Simulation summary

## bare Pt(111) surface, ordered monolayer of the carboxylic acid C7H5F9O2 (R-COOH → RCOO* + ½ H2, R = 1H,1H,2H,2H-perfluorohexyl), 3.75 molecules per nm², 1 per cell
rev-vdW-DF2 results
remark: not checked against measurements
monolayer formation energy per molecule from the uncoated substrate and the vapor (negative values favorable): -0.62 eV
areal reaction energy ΔE/A (uncoated surface and gas as reference, ΔE < 0 favorable): -2.3 eV/nm²
substrate workfunction (WF) before SAM deposition: 5.97 eV

## CoAl [Pm3̄m, no. 221], in biaxial tension in (111), equal strains in the plane, free along its normal
RPBE results
remark: not checked against measurements
ideal biaxial strength (first maximum of the true stress): 30.5 GPa
nominal equibiaxial strain at the stress maximum: 20 %

## HfO₂(1̄11) (monoclinic, fluorinated, 18.3 F/nm²), recoil ejection of HfF5 from the surface, kick along the outward normal to the group HfF5 as a whole with ligands that it shared with its neighbours, which has 3 Hf-O and 7 F-Hf bonds to the surface and whose Hf lies 1.78 Å below the highest atom, 1.31 nm² cell at 0 K, one trajectory after a recoil of 11.4 eV, the departing fragment being the kicked atoms with any ligands that hung on them, less any that have broken away
r²SCAN molecular dynamics results
remark: may be off, as the trajectory didn't conserve energy well
F_restore on the departing fragment, t = 312.92 fs: -0.14 eV/Å
F_restore on the departing fragment, t = 399.1 fs: -0.14 eV/Å
F_restore on the departing fragment, t = 477.1 fs: 0.08 eV/Å
F_restore on the departing fragment, t = 558.1 fs: -0.03 eV/Å

## 4H-SiC, Be_Si-P_C associate, 4H polytype, charge 0, spin 1/2, on the hexagonal site of Si and the quasi-cubic site of C, about C1 symmetry, nucleus: C with 4 Si at 1.88 to 1.90 Å, 5.97 Å from the atom with the most spin
r²SCAN on HSE06 geometries results
remark: in a test radical the isotropic part was over 25% off the all-electron value
¹³C isotropic hyperfine parameter a_iso: 13.1 MHz
anisotropic ¹³C HFC A_aniso (A∥ = A_iso + 2A_aniso): 4.70 MHz

## ZnF₂(110), ligand transfer F* + Zn(CH3)2 → CH3* + ZnF(CH3), which hands CH3 to a top Zn atom (originally bonded to 5 F), 1.65 nm² cell
transition-state theory on ωB97M-V//r²SCAN+rVV10 results
remark: r2SCAN+rVV10 missed its lab check on barriers; the products lie above the transition state
log10 of the rate constant (s⁻¹) from the adsorbed state at 150 °C: 10.3
log10 of the rate constant (s⁻¹) from the adsorbed state at 250 °C: 10.6
log10 of the rate constant (s⁻¹) from the adsorbed state at 350 °C: 10.9

## the reaction CH2OH* → HCHO* + H* on Al-terminated D023-ZrAl3(110)
harmonic transition-state theory on rev-vdW-DF2 results
remark: this method missed its lab check on barriers
log10 of the rate constant of the forward reaction in s⁻¹ at 200 °C: 5.7
log10 of the rate constant of the forward reaction in s⁻¹ at 300 °C: 6.9
log10 of the rate constant of the forward reaction in s⁻¹ at 400 °C: 7.8
log10 of the reverse rate coefficient in s⁻¹ per surface site at 300 °C, for unit coverages of the reacting species: 2.5

## bilayer of GaSe-type Ga2SSe (S-Ga-Ga-Se from the bottom) on ZrS2 in AbC BccB stacking, sites lettered from the bottom, anions in capitals, strained to a common lattice
r²SCAN+rVV10 results
remark: not checked against measurements
VBM relative to the vacuum level above (at 0.17 of the way from Γ to K): -6.061 eV
projected weight of the highest-energy valence band state on layer 1 from the bottom: 10 %
projected weight of the highest-energy valence band state on layer 2 from the bottom: 90 %
conduction band edge at M with respect to the vacuum level above the slab: -5.062 eV
layer 1 character of the conduction-band minimum (bottom layer = 1): 99 %
layer 2 character of the conduction-band minimum (bottom layer = 1): 1 %

## a-In-Zn-O (cation ratio In:Zn = 1:1), Zn atom (bonded to 4 O; 3.37 Å from the defect) at an O vacancy holding one H (charge +1; as H on metal; the missing O was bonded to 1 In and 2 Zn; nearest metals Zn at 1.7 Å, Zn at 1.9 Å, In at 2.2 Å, Zn at 3.3 Å and Zn at 3.5 Å)
LAK on r²SCAN geometries results
remark: such values missed their lab check; a learned potential made the glass
⁶⁷Zn C_Q: 25.5 MHz